Computed values

| Compound | Functional | Specific surface energy [J/m^2] | Surface-clearing potential [eV] | Average surface stress [N/m] | Phase-boundary distance [eV] |
|---|---|---|---|---|---|
| P in Si(001) exposed to I at Δμ_I = −0.38 eV | LDA | 0.553 | -1.19 | -0.0825 | 0.78 |